DFT results

Calculations on BiNbC2 (R3m) with DFT (LDA) yield a calculated band gap of 0.40 eV. With DFT-r2SCAN, we obtain for Mg2Cu (P6222) a density of states within about 0.4 eV of the Fermi level of 0.306 states/eV per atom. Calculations on CaCO3 (Pnma) with HSE06@PBE yield a calculated smallest direct gap of 6.929 eV. Calculations on ordered Ta0.5Nb0.5N (P-6) with DFT-PBEsol yield a density of 11.14 g/cm³, a mean distance to the nearest neighbour of 2.073 Å, a lattice constant a of 5.190 Å, a lattice constant c of 5.785 Å and a mean distance from the Nb site to its 6 nearest neighbours of 2.160 Å.